| formula | system | method | remark | result |
|---|---|---|---|---|
| the gas-phase reaction Hf(MeCp)2(CH3)2 + HOSiH2OSiH2OH → Hf(OSiH2OSiH2OH)(MeCp)2(CH3) + CH4 | path: direct proton transfer from the second OH; second reactant: a molecular model of a pair of neighbouring silanols; surface modeled: silica | PBE0-D3(BJ)//ωB97X-D3(BJ) | not checked against measurements | enthalpy of the singlet transition state for step 2 of 2 relative to the separated reactants at 298 K -126.8 kJ mol⁻¹ |
| the gas-phase oxygen transfer Pt(PF3)3 + N2O → PtO(PF3)3 + N2 | - | PBE0-D3(BJ)//ωB97X-D3(BJ) | the same calculation in ωB97M-V missed its lab check on activation energies; strong spin-orbit coupling is left out; a far lower saddle may exist | relative enthalpy of the triplet transition state for step 1 of 2 at 298 K (separated reactants = 0) 257.0 kJ mol⁻¹ |